Formula; Symmetry; Theory; Result; experimental value
Co1 Li3 O8 Sn2; P-1; DFT-r2SCAN; magnetic moment 0.0 μB per atom; -
Zn2AlPN4; Pmn21; DFT-HSE06; calculated band gap 4.2 eV; -
B6 V5(101) surface; Cmmm; DFT-r2SCAN; surface energy 3.4 J/m²; -
rankinite (tricalcium disilicate); -; DFT-HSE06; calculated least direct gap 6.17 eV; -
Cu2MgSiSe4; I-42m; DFT-PBEsol; "density 4.77 g/cm³; energy above competing phases 23 meV/atom"; Cu2MgSiSe4 (phase not stated): density = 4.676 g/cm³ (single crystal, orthorhombic, calculated from X-ray cell)
Ba1 Pb1 S4; C2; DFT-r2SCAN; volume 28 Å³ per atom; -
Ce4 Ni1 Sb4; P-43m; DFT-r2SCAN; calculated band gap 0.0 eV; -
Cl3 Ge1 Tl1; R3m; r2SCAN+rVV10; magnetic moment 0.0 μB per atom; -